| formula | space group | case | functional | E_vac − E_F [eV] |
|---|---|---|---|---|
| Fe₂Be(321) surface | I4/mcm | - | DFT (r2SCAN) | 4.26 |
| La₃As₂Te(101̄) surface | C2/m | - | DFT (r2SCAN) | 2.93 |
| UMn | Fd-3m | (210) surface | DFT (PBEsol) | 3.69 |
| Tm₂Hg(112) surface | Pnma | - | r²SCAN+rVV10 | 3.62 |
| Zr2Zn | I4/mmm | (103) surface | DFT (r2SCAN) | 4.18 |
| Y₅Sb₄S(310) surface | I4/m | - | r²SCAN+rVV10 | 3.64 |
| HfBi(041) surface | Cmcm | - | r²SCAN+rVV10 | 4.18 |
| Ti₂Sn(112̄0) surface | P6₃/mmc | - | r²SCAN+rVV10 | 4.29 |